{"formula": "the reaction CNH* → NH* + C* on Si-terminated MnP-type RhSi(011) (axes b < a < c)", "xc": "harmonic transition-state theory on optB88-vdW//rev-vdW-DF2", "remark": "the same calculation in rev-vdW-DF2 missed its lab check on barriers; the barrier may be too low, as DFT didn't follow the whole path", "lg(k_fwd/s⁻¹) at 200 °C": -10.9, "lg(k_fwd/s⁻¹) at 300 °C": -6.7, "lg(k_fwd/s⁻¹) at 400 °C": -3.7, "log10 of the reverse reaction rate per site in s⁻¹ at unit coverages and 300 °C": 4.3}